First-principles data

- B2 RhAl (Pm-3m): optB88-vdW change in relaxed volume from rev-vdW-DF2's 1.0 %
- bare MgO(100), etch step COF2(g) → COF (on 1 Mg and 1 O) + F (on 2 Mg) (COF2 breaking its C-F bond), 1.41 nm² cell: r²SCAN+rVV10 (remark: the saddle covers only a later part of the step; the saddle may be that of another motion; charges from the smooth valence density) total Bader charge of the atoms that came from the gas (at the transition state) -0.42 e
- MeCpH adsorbed on Rh(211), MeCpH: 1-methylcyclopentadiene: optB88-vdW//rev-vdW-DF2 (remark: the same calculation in rev-vdW-DF2 missed its lab check on binding energies) harmonic free energy of adsorption at 10 Pa (200 °C) -1.42 eV, harmonic free energy of adsorption at 10 Pa (300 °C) -1.14 eV, harmonic free energy of adsorption at 10 Pa (400 °C) -0.85 eV
- second transition state in the aqueous cleavage of the Si-H bond of Si(OSiH3)3-H (a cluster model of silicon's native oxide) by F⁻ with NH4⁺, 3 further explicit waters, etchant at 1 mol/L, its parts already together, associative path; at this point: Si-H breaks and 2 H transfers: ωB97M-V/SMD//B3LYP-D4 Si-H Wiberg bond order (bond to the leaving group) 0.11, intrinsic atomic orbital charge on the central Si 1.94 e, intrinsic atomic orbital charge on the leaving H -0.36 e
- amorphous CaSi, melt-quenched: DFT-PBEsol (remark: a learned potential made the glass) density 2.30 g/cm³, volume change from the Cmcm crystal with as many atoms (uncertain by 0.5 points or more) 6.8 %
- the reaction Ru(cyclo[CH2CHCHCHCHCH])(CO)3* → Ru(CO)3* + cyclo[CH2CHCHCHCHCH]* on Ru(0001): RPBE//rev-vdW-DF2 (remark: the saddle is mainly another motion than the bond's breaking) activation barrier from the adsorbed reactant 0.01 eV
- BuSH adsorbed on bare Cu(111), molecularly adsorbed at 1.14 per nm²: vdW-DF2 shortest bond from adsorbate S to surface Cu 2.61 Å
- Si2N2O (Cmc21), vacancy of N next to a vacancy of Si, charge +1, spin 1, about C1 symmetry, nucleus: Si with 1 O at 1.61 Å and 3 N at 1.70 to 1.95 Å, 6.61 Å from the atom with the most spin: hybrid DFT (HSE06) net spin on the atom (in its Voronoi cell) 0.012 electrons, net s spin on the atom (in its PAW sphere) 0.001 electrons, net p spin on the atom (in its PAW sphere) 0.002 electrons, net d spin on the atom (in its PAW sphere) 0.002 electrons